Computed values

Crystal	System	Theory	Remark	Result
N_O point defect close to the interface of amorphous Al$_{2}$O$_{3}$ on amorphous InGa$_{3}$Zn$_{2}$O$_{8}$	site in the amorphous InGa$_{3}$Zn$_{2}$O$_{8}$ film, 1.1 Å off interface 1, bonds to 2 gallium and 1 indium	DFT-HSE06	one site in one model; this method missed its lab check	isotropic N-14 hyperfine coupling of the atom with the most spin (charge state +3) 26.9 MHz
N_O point defect close to the interface of amorphous Al$_{2}$O$_{3}$ on amorphous InGaZnO$_{4}$	site in the amorphous Al$_{2}$O$_{3}$ film, 5.2 Å off interface 2, CN = 3 (Al)	DFT-HSE06	one site in one model; this method missed its lab check	isotropic N-14 hyperfine coupling of the atom with the most spin (charge state +2) 29.2 MHz